According to mBEEF, orthorhombic Hf3CO2 (space group Immm, orthorhombic) (-2% isotropic strain within the (001) plane) has a density of states within about 0.2 eV of the Fermi level of 0.263 states/eV per atom.